Within PET-OMAD-S (machine-learned potential), In₄AlP₅ (Cm) is found to have a frequency of the lowest Γ-point optical mode (negative values denote imaginary frequencies) of 60.52 cm⁻¹.